Simulation summary

tetragonal Cs2TeCl4Br2(100) surface in No. 139, 15.1 Å thick; BLYP; electron affinity 3.57 eV